DFT results

| formula | case | theory | remark | result |
|---|---|---|---|---|
| pristine (110) facet of Cu | ordered monolayer of the carboxylic acid C5H10O2 (R-COOH → RCOO* + ½ H2, R = butyl) | BEEF-vdW on rev-vdW-DF2 geometries | not checked against measurements; a thicker slab binds a little more weakly; a small difference, which magnifies errors | differential reaction energy per molecule from 3.72 to 4.46 molecules/nm² (negative = favorable) -1.3 eV; differential reaction energy per molecule from 4.46 to 5.58 molecules/nm² (negative = favorable) 0.0 eV |
| bare Pd(111) | ordered monolayer of the carboxylic acid C7H6O2 (R-COOH → RCOO* + ½ H2, R = phenyl) | rev-vdW-DF2 | not checked against measurements; r2SCAN+rVV10's magnetism here may be an artefact; a small difference, which magnifies errors | differential reaction energy per molecule from 3.81 to 4.36 molecules/nm² (negative = favorable) -0.6 eV |
| pristine α-Al2O3(1-102) | ordered monolayer of the amine C12H27N (R-NH2 → RNH2*, R = dodecyl) | rev-vdW-DF2 | not checked against measurements; a small difference, which magnifies errors | differential reaction energy per molecule from 2.74 to 4.11 molecules/nm² (negative = favorable) -2.8 eV |
| bare wurtzite ZnO(10-10) | ordered monolayer of the phosphonic acid C6H6F9O3P (R-PO(OH)2 → RPO3H* + H*, R = 1H,1H,2H,2H-perfluorohexyl, H* on a surface anion) | rev-vdW-DF2 | not checked against measurements; a small difference, which magnifies errors | differential reaction energy per molecule from 1.99 to 2.39 molecules/nm² (negative = favorable) -3.8 eV; differential reaction energy per molecule from 2.39 to 2.98 molecules/nm² (negative = favorable) -4.0 eV |
| pristine (-111) facet of monoclinic-phase ZrO2 | ordered monolayer of the sulfonic acid C4H10O3S (R-SO3H → RSO3* + H*, R = butyl, H* on a surface anion) | r²SCAN+rVV10 on rev-vdW-DF2 geometries | not checked against measurements; a small difference, which magnifies errors | differential reaction energy per molecule from 2.25 to 4.51 molecules/nm² (negative = favorable) -2.0 eV |
| pristine (0001) facet of Ru | ordered monolayer of C6H6O (R-OH → RO* + ½ H2, R = phenyl) | rev-vdW-DF2 | not checked against measurements; a small difference, which magnifies errors; at one density or more, a ring has leant over, and binds through its carbons | differential reaction energy per molecule from 3.17 to 3.97 molecules/nm² (negative = favorable) -3.2 eV; differential reaction energy per molecule from 3.97 to 4.54 molecules/nm² (negative = favorable) 3.3 eV |
| pristine (111) facet of Au | ordered monolayer of the amine C10H6F17N (R-NH2 → RNH2*, R = 1H,1H,2H,2H-perfluorodecyl) | rev-vdW-DF2 | not checked against measurements; without the herringbone reconstruction; a small difference, which magnifies errors | differential reaction energy per molecule from 2.29 to 2.75 molecules/nm² (negative = favorable) -1.0 eV; differential reaction energy per molecule from 2.75 to 3.43 molecules/nm² (negative = favorable) -1.1 eV |
| clean NiAl(110) | ordered monolayer of the carboxylic acid C13H10O2 (R-COOH → RCOO* + ½ H2, R = biphenyl-4-yl) | BEEF-vdW on rev-vdW-DF2 geometries | not checked against measurements; a small difference, which magnifies errors | differential reaction energy per molecule from 3.46 to 4.33 molecules/nm² (negative = favorable) -2.3 eV |